## tetragonal FeCo₂Ni intermetallic (space group P4/mmm), -1% biaxial strain in the (100) plane
PBE results
net magnetic moment μ: 1.58 Bohr magnetons per atom

## trigonal ytterbium rhenium manganese antimonide YbReMnSb₂ (space group P3m1), at 4 GPa
MS2 results
remark: 4f moments left out
net magnetic moment μ: 0.47 Bohr magnetons per atom

## PtCo3SiS2 (space group R-3m), at 10 GPa
PBEsol results
net magnetic moment μ: 0.26 Bohr magnetons per atom

## trigonal chromium manganese phosphide Cr₂MnP₃ (space group P3̄m1)
LDA results
net magnetic moment μ: 0.00 Bohr magnetons per atom

## manganese bismuth telluride MnBi₂Te₄, sheet
SCAN results
net magnetic moment μ: 0.71 Bohr magnetons per atom

## Fe3CoB2 (space group Fmm2), +1.6% biaxial strain in the (010) plane
LDA results
net magnetic moment μ: 0.90 Bohr magnetons per atom

## cubic samarium oxide SmO (space group F4̄3m), at 12 GPa
PW91 results
net magnetic moment μ: 2.99 Bohr magnetons per atom

## FeCoMnNi (space group Pmmm), on the lattice of FeCoPdNi
WC results
net magnetic moment μ: 1.62 Bohr magnetons per atom
experiment: unstrained FeCoMnNi (fcc, Fm-3m): saturation moment per atom 0.19 μB (as-cast, not at 0 K)

## monoclinic Mn₂PI (space group Cm)
LDA results
net magnetic moment μ: 0.00 Bohr magnetons per atom

## tetragonal CoNi₆Cu intermetallic (space group P4/mmm), +0.8% uniaxial strain along [001]
optB88-vdW results
net magnetic moment μ: 0.61 Bohr magnetons per atom

## Heusler TiNi₂Ga (space group Fm3̄m), on the lattice of TiNi2Al
r²SCAN results
net magnetic moment μ: 0.00 Bohr magnetons per atom

## CoAu2Cu (space group C2/m), at 12 GPa
PBE results
net magnetic moment μ: 0.42 Bohr magnetons per atom

## TmCo3Ag2 (space group P6/mmm)
PBEsol results
net magnetic moment μ: 0.72 Bohr magnetons per atom

## orthorhombic silver cadmium iron fluoride Ag₂CdFeF₇ (space group Imma)
r²SCAN results
net magnetic moment μ: 0.00 Bohr magnetons per atom

## orthorhombic CoPt₂Ni intermetallic (space group Pmmm), -4.5% biaxial strain in the (001) plane
PBE results
net magnetic moment μ: 0.73 Bohr magnetons per atom

## hematite (Fe₂O₃)
PBE+U results
net magnetic moment μ: 0.00 Bohr magnetons per atom
experiment: saturation moment per atom 0.002 μB (α (hematite), in a saturating field, along perpendicular to [111], weak ferromagnetic moment of canted antiferromagnet)